Computed values

At the PBEsol on HSE06 geometries level, a Ge$_{Al}$ center in wurtzite AlN (P6$_{3}$mc) (charge 0, spin 1/2, about Cs symmetry, nucleus: Al with 4 N at 1.86 to 1.89 Å, 3.2 Å from the atom with the most spin) (remark: this charge is never the stable one) shows an e²qQ/h of ²⁷Al of 1.57 MHz and a Voronoi spin population of the atom of 0.014 electrons.

At the HSE06 level, an In$_{Al}$ center in α-Al$_{2}$O$_{3}$ (R-3c) (charge -1, spin 1/2, about C3 symmetry, nucleus: Al with 6 O at 1.82 to 1.99 Å, 3.74 Å from the atom with the most spin, mean of 3 alike) (remark: this charge is never the stable one) shows an e²qQ/h of ²⁷Al of -3.61 MHz, an EFG asymmetry parameter η of 0.81, a Voronoi spin population of the atom of 0.001 electrons and a net s-electron spin within the atom's projector augmented-wave sphere of 0.001 electrons.